Crystal & Symmetry & Case & Functional & Remark & Result & experiment \\
\hline
CSiO4 & I4_1md & +2.4% uniaxial strain along [110] & DFT (PBEsol) & - & harmonic mean of the directional hole effective masses 2.328 m_e; total energy per atom referenced to zero strain 1.539 meV per atom; uniaxial stress (tension positive) 2.391 GPa & - \\
Al4P3As & Amm2 & - & DFT (LDA) & - & harmonic mean of the directional hole effective masses 0.301 m_e; VRH shear modulus G 45.41 GPa; E_VRH 115.8 GPa; Poisson's ratio (Voigt–Reuss–Hill average) 0.275; calculated Vickers hardness (empirical relation) 6.856 GPa & - \\
Ba2ZrSnO6 (barium zirconium tin oxide) & P4/mmm & +1% biaxial strain in the (001) plane, other dimensions held & DFT (PBEsol) & doubtful & harmonic mean of the directional hole effective masses 1.162 m_e & - \\
BiScAl2O6 (bismuth scandium aluminum oxide) & R3 & - & DFT (PBEsol) & - & harmonic mean of the directional hole effective masses 1.492 m_e & - \\
cubic AlSb & - & -1.5% biaxial strain in the (110) plane & mBJ & - & harmonic mean of the directional hole effective masses 0.229 m_e & unstrained AlSb (zincblende, F-43m): hole mass = 0.4 m_e (300 K) \\
Ga4Al4P3As5 & Pm & -0.8% uniaxial strain along [010] & DFT (PBEsol) & - & harmonic mean of the directional hole effective masses 0.231 m_e; total energy per atom referenced to zero strain 0.524 meV per atom; uniaxial stress (tension positive) -0.963 GPa & - \\
zinc-blende ZnS & F-43m & - & DFT (PBE) & - & harmonic mean of the directional hole effective masses 0.372 m_e & hole mass = 0.59 m_e (zincblende, 300 K) \\
CSi3O8 & P3m1 & - & BLYP & doubtful & harmonic mean of the directional hole effective masses 1.387 m_e & - \\